Computed values

Crystal  Symmetry  System  Method  Remark  Result
monoclinic HfO2  -  silicon-hydrogen pair (Si_Hf–H_i), N↑ − N↓ equivalent to 1 μB at q = 0 and 0 μB at q = -1  r²SCAN + one-dimensional multiphonon theory with HSE06 coupling  one charge is never the lowest (negative U); one vibration describes it poorly; the host also self-traps holes; from an extrapolated curve; near or past the s-wave limit, so it only shows fast capture; such values missed their lab check badly, and real capture can be far faster  direct NMP hole capture cross section, 300 K, charge state -1 2.1e-13 cm²
monoclinic Ga1 In1 O4 Zn1  P2/m  lithium-nitrogen pair (Li_Zn–N_O), cation-ordered structure, O site coordinated by 2 Ga + 2 Zn (mean distance 2.03 Å), total magnetic moment 1 μB for q = -1 and 0 μB for q = -2  HISS + one-dimensional multiphonon theory with HSE06 coupling  the pair isn't bound at some charges; depends on where the coupling is taken; such values missed their lab check badly, and real capture can be far faster  direct multiphonon-emission cross section for conduction-band electron capture at 300 K, q = -1 1.9e-20 cm²
4H-SiC  -  germanium-sulfur pair (Ge_Si–S_C), C(h) and Si(h) sites, M = 0 μB (q = +2) and 1 μB (q = +1)  HISS + one-dimensional multiphonon theory with HSE06 coupling  the pair isn't bound at some charges; from an extrapolated curve; near or past the s-wave limit, so it only shows fast capture; such values missed their lab check badly, and real capture can be far faster  direct multiphonon-emission cross section for conduction-band electron capture at 300 K, q = +2 6.5e-13 cm²
wurtzite AlN  -  silicon-vacancy pair (Si_Al–V_Al), spin state with total moment 1 μB for defect charge -1 and 0 μB for defect charge -2, metastable form of the defect at charge -1  DD-r²SCAN + one-dimensional multiphonon theory with HSE06 coupling  from an extrapolated curve; other routes probably dominate; such values missed their lab check badly, and real capture can be far faster  direct NMP hole capture cross section, 300 K, charge state -2 1.6e-23 cm²
wurtzite ZnO  P63mc  copper-hydrogen pair (Cu_Zn–H_i), N↑ − N↓ equivalent to 1 μB at q = +1 and 0 μB at q = 0  r²SCAN + one-dimensional multiphonon theory with HSE06 coupling  such values missed their lab check badly, and real capture can be far faster  direct multiphonon-emission cross section for conduction-band electron capture at 300 K, q = +1 8.6e-14 cm²
zinc-blende SiGe  F-43m  phosphorus-vacancy pair (P_Si–V_Ge), ordered alloy, total magnetic moment 0 μB for q = -1 and 1 μB for q = -2  r²SCAN + one-dimensional multiphonon theory with HSE06 coupling  the same atoms are lower as another defect; one charge would lose its carrier to a band; such values missed their lab check badly, and real capture can be far faster  direct multiphonon-emission cross section for conduction-band electron capture at 300 K, q = -1 2.3e-18 cm²
diamond cubic Si  Fd-3m  germanium-silicon pair (Ge_Si–Si_i), spin state with total moment 1 μB for defect charge +1 and 0 μB for defect charge 0, metastable form of the defect at charge 0  HISS + one-dimensional multiphonon theory with HSE06 coupling  one charge is never the lowest (negative U); it has rearranged away from the named sites; the carrier changes its orbital on the way; one vibration describes it poorly; from an extrapolated curve; such values missed their lab check badly, and real capture can be far faster  direct NMP hole capture cross section, 300 K, charge state 0 2e-16 cm²
zinc-blende InP  -  germanium dopant on a phosphorus site, N↑ − N↓ equivalent to 1 μB at q = 0 and 0 μB at q = -1  DD-r²SCAN + one-dimensional multiphonon theory with HSE06 coupling  from an extrapolated curve; near or past the s-wave limit, so it only shows fast capture; such values missed their lab check badly, and real capture can be far faster  direct NMP hole capture cross section, 300 K, charge state -1 1.4e-13 cm²
sinoite (Si2N2O)  -  iron dopant on a silicon site, N↑ − N↓ equivalent to 3 μB at q = +1 and 4 μB at q = 0  HSE06 + one-dimensional multiphonon theory  the spin is unsure; such values missed their lab check badly, and real capture can be far faster  direct NMP hole capture cross section, 300 K, charge state 0 4e-15 cm²; direct NMP hole capture cross section, 150 K, charge state 0 5e-15 cm²; direct NMP hole capture cross section, 450 K, charge state 0 3.9e-15 cm²; hole capture coefficient Cp at 300 K by direct multiphonon capture, initial charge state 0 3.1e-08 cm³/s; thermal activation energy of σp near 300 K, hole capture by the defect in charge state 0 0.00 eV
cubic Y2O3  Ia-3  Bi on Y's site, on the Y site with 6 O neighbours at a mean 2.28 Å, net spin 0 μB at charge 0 and 1 μB at charge -1  HISS + one-dimensional multiphonon theory with HSE06 coupling  one charge is never the lowest (negative U); such values missed their lab check badly, and real capture can be far faster  direct multiphonon-emission cross section for conduction-band electron capture at 300 K, q = 0 4.8e-15 cm²
rhombohedral LaAlO3  -  nitrogen dopant on an oxygen site, spin state with total moment 1 μB for defect charge +2 and 2 μB for defect charge +1, metastable form of the defect at charge +1  HSE06 + one-dimensional multiphonon theory  one charge is never the lowest (negative U); a lower electronic state was found; from an extrapolated curve; near or past the s-wave limit, so it only shows fast capture; such values missed their lab check badly, and real capture can be far faster  direct multiphonon-emission cross section for conduction-band electron capture at 300 K, q = +2 8.3e-14 cm²; direct multiphonon-emission cross section for conduction-band electron capture at 150 K, q = +2 7.2e-14 cm²; direct multiphonon-emission cross section for conduction-band electron capture at 450 K, q = +2 8.2e-14 cm²; electron trapping coefficient at 300 K via direct multiphonon emission, trap charge state +2 prior to capture 1.3e-06 cm³/s; activation energy of the electron capture cross-section near 300 K, charge state +2 0.00 eV
2H-WSe2  -  selenium-site vacancy, N↑ − N↓ equivalent to 0 μB at q = 0 and 1 μB at q = -1  HISS + one-dimensional multiphonon theory with HSE06 coupling  from an extrapolated curve; such values missed their lab check badly, and real capture can be far faster  direct multiphonon-emission cross section for conduction-band electron capture at 300 K, q = 0 4.2e-18 cm²
hexagonal GaN  -  tantalum in an interstitial position, spin state with total moment 1 μB for defect charge +2 and 0 μB for defect charge +1, metastable form of the defect at charge +2  HISS + one-dimensional multiphonon theory with HSE06 coupling  the same atoms are lower as another defect; such values missed their lab check badly, and real capture can be far faster  direct multiphonon-emission cross section for conduction-band electron capture at 300 K, q = +2 5.9e-17 cm²
BN  F-43m  Ti on B's site, net spin 1 μB at charge 0 and 2 μB at charge -1  r²SCAN + one-dimensional multiphonon theory with HSE06 coupling  such values missed their lab check badly, and real capture can be far faster  direct multiphonon-emission cross section for conduction-band electron capture at 300 K, q = 0 7.5e-18 cm²
cubic GaAs  -  antimony dopant on a gallium site, N↑ − N↓ equivalent to 0 μB at q = +2 and 1 μB at q = +1  HSE06 + one-dimensional multiphonon theory  from an extrapolated curve; other routes probably dominate; such values missed their lab check badly, and real capture can be far faster  direct multiphonon-emission cross section for conduction-band electron capture at 300 K, q = +2 2.5e-16 cm²; direct multiphonon-emission cross section for conduction-band electron capture at 150 K, q = +2 1.8e-17 cm²; direct multiphonon-emission cross section for conduction-band electron capture at 450 K, q = +2 1.1e-15 cm²; electron trapping coefficient at 300 K via direct multiphonon emission, trap charge state +2 prior to capture 1.2e-08 cm³/s; activation energy of the electron capture cross-section near 300 K, charge state +2 0.10 eV
monoclinic ZrO2  P21/c  Pt on Zr's site, net spin 1 μB at charge -3 and 0 μB at charge -4, in a metastable form at charge -3  DD-r²SCAN + one-dimensional multiphonon theory with HSE06 coupling  it has rearranged away from the named sites; one charge is never the lowest (negative U); the repulsion is overstated; such values missed their lab check badly, and real capture can be far faster  direct multiphonon-emission cross section for conduction-band electron capture at 300 K, q = -3 5.1e-21 cm²
rutile TiO2  P42/mnm  yttrium dopant on a titanium site, N↑ − N↓ equivalent to 1 μB at q = 0 and 0 μB at q = -1  HSE06 + one-dimensional multiphonon theory  depends on the cell's size; the host also self-traps holes; from an extrapolated curve; other routes probably dominate; such values missed their lab check badly, and real capture can be far faster  direct NMP hole capture cross section, 300 K, charge state -1 2.6e-16 cm²; direct NMP hole capture cross section, 150 K, charge state -1 1.1e-17 cm²; direct NMP hole capture cross section, 450 K, charge state -1 1.1e-15 cm²; hole capture coefficient Cp at 300 K by direct multiphonon capture, initial charge state -1 1.8e-09 cm³/s; thermal activation energy of σp near 300 K, hole capture by the defect in charge state -1 0.11 eV
β-Ga2O3  -  sulfur-hydrogen pair (S_O–H_i), at the O site with 3 Ga neighbors (average distance 1.91 Å), spin moment 1 μB in the +2 charge state and 0 μB in the +1 charge state  r²SCAN + one-dimensional multiphonon theory with HSE06 coupling  one charge is never the lowest (negative U); the pair isn't bound at some charges; the host also self-traps holes; from an extrapolated curve; the repulsion is overstated; such values missed their lab check badly, and real capture can be far faster  direct NMP hole capture cross section, 300 K, charge state +1 1.8e-22 cm²
HfZrO4  Pc  Rh on Hf's site, net spin 0 μB at charge -1 and 1 μB at charge -2  r²SCAN + one-dimensional multiphonon theory with HSE06 coupling  from an extrapolated curve; depends on where the coupling is taken; such values missed their lab check badly, and real capture can be far faster  direct multiphonon-emission cross section for conduction-band electron capture at 300 K, q = -1 9.7e-17 cm²
rutile SnO2  -  mercury dopant on a tin site, N↑ − N↓ equivalent to 2 μB at q = 0 and 1 μB at q = -1  r²SCAN + one-dimensional multiphonon theory with HSE06 coupling  from an extrapolated curve; depends on where the coupling is taken; such values missed their lab check badly, and real capture can be far faster  direct multiphonon-emission cross section for conduction-band electron capture at 300 K, q = 0 2.3e-15 cm²
hexagonal La2O3  P-3m1  titanium dopant on a lanthanum site, N↑ − N↓ equivalent to 1 μB at q = +2 and 0 μB at q = +1  HSE06 + one-dimensional multiphonon theory  the host also self-traps holes; from an extrapolated curve; such values missed their lab check badly, and real capture can be far faster  direct NMP hole capture cross section, 300 K, charge state +1 1.4e-17 cm²; direct NMP hole capture cross section, 150 K, charge state +1 2.6e-18 cm²; direct NMP hole capture cross section, 450 K, charge state +1 2.9e-17 cm²; hole capture coefficient Cp at 300 K by direct multiphonon capture, initial charge state +1 1.1e-10 cm³/s; thermal activation energy of σp near 300 K, hole capture by the defect in charge state +1 0.05 eV
CuAu-I ordered InGaAs2  P-4m2  Pd on Ga's site, net spin 1 μB at charge 0 and 0 μB at charge -1  HSE06 + one-dimensional multiphonon theory  other routes probably dominate; such values missed their lab check badly, and real capture can be far faster  direct multiphonon-emission cross section for conduction-band electron capture at 300 K, q = 0 5.9e-21 cm²; direct multiphonon-emission cross section for conduction-band electron capture at 150 K, q = 0 2.8e-21 cm²; direct multiphonon-emission cross section for conduction-band electron capture at 450 K, q = 0 8e-21 cm²; electron trapping coefficient at 300 K via direct multiphonon emission, trap charge state 0 prior to capture 3.5e-13 cm³/s; activation energy of the electron capture cross-section near 300 K, charge state 0 0.02 eV
alpha-Al2O3  R-3c  vacancy of O next to a vacancy of O, net spin 0 μB at charge 0 and 1 μB at charge -1  HISS + one-dimensional multiphonon theory with HSE06 coupling  such values missed their lab check badly, and real capture can be far faster  direct multiphonon-emission cross section for conduction-band electron capture at 300 K, q = 0 3.7e-14 cm²
alpha-quartz SiO2  P3221  interstitial B, net spin 1 μB at charge 0 and 0 μB at charge -1, in a metastable form at charge -1  DD-r²SCAN + one-dimensional multiphonon theory with HSE06 coupling  one charge is never the lowest (negative U); a lower electronic state was found; one vibration describes it poorly; such values missed their lab check badly, and real capture can be far faster  direct multiphonon-emission cross section for conduction-band electron capture at 300 K, q = 0 2e-16 cm²